BaZnGa in Imm2 was studied in DFT (r2SCAN), where its 11 component of the elastic stiffness tensor in Voigt notation equals 71.0 GPa, its 12 component of the elastic stiffness tensor in Voigt notation equals 19.4 GPa, its 13 component of the elastic stiffness tensor in Voigt notation equals 26.3 GPa, its 22 component of the elastic stiffness tensor in Voigt notation equals 57.0 GPa, its 23 component of the elastic stiffness tensor in Voigt notation equals 21.8 GPa and its 33 component of the elastic stiffness tensor in Voigt notation equals 31.7 GPa.
Sc2Ni4Pd2B in P4/mmm was studied in DFT (r2SCAN), where its bulk modulus equals 170 GPa.
Within DFT (r2SCAN), alpha-Cu₇PSe₆ is found to have an average Bader charge of Cu of 0.37 e, an average Bader charge of P of 0.50 e and an average Bader charge of Se of -0.51 e.
P₂Te₄O₁₃ in P2₁/c was studied in hybrid DFT (HSE06), where its theoretical lowest direct bandgap equals 4.51 eV, its theoretical E_gap with SO coupling equals 4.43 eV and its theoretical min. direct gap (incl. SOC) equals 4.43 eV.
TaMoB₂ in Amm2 was studied in DFT (r2SCAN), where its average Bader charge of Ta equals 1.33 e, its average Bader charge of Mo equals 0.56 e and its average Bader charge of B equals -0.95 e.
Within DFT (r2SCAN), PdPt₃Sb₈ in R3̄ is found to have a real permittivity ε′ at 633 nm of 18 and an imaginary part of the dielectric function at 633 nm of 35.
Within hybrid DFT (HSE06), YWN3 in Pm is found to have a theoretical bandgap of 1.92 eV.
CeHTe in P6₃/mmc was studied in DFT (r2SCAN), where its nearest-neighbour bond length d(Ce–H) equals 2.42 angstrom and its nearest-neighbour bond length d(Ce–Te) equals 3.27 angstrom.
Within hybrid DFT (HSE06), K₃Nd₂SbTe₆ in C2/m (remark: 4f levels left out) is found to have a theoretical lowest direct bandgap of 2.47 eV, a theoretical E_gap with SO coupling of 2.21 eV and a theoretical min. direct gap (incl. SOC) of 2.29 eV.
Nb₂V₃Ir in P6₃/mmc was studied in DFT (r2SCAN), where its average Bader charge of Nb equals 0.79 e, its average Bader charge of V equals 0.28 e and its average Bader charge of Ir equals -2.44 e.
CuSnF6 in P-1 was studied in DFT (r2SCAN), where its energy separation to the next valence band of the same spin equals 0.80 eV.
CsBe2InF8 in C2/m was studied in hybrid DFT (HSE06), where its theoretical lowest direct bandgap equals 7.59 eV and its theoretical E_gap with SO coupling equals 7.53 eV.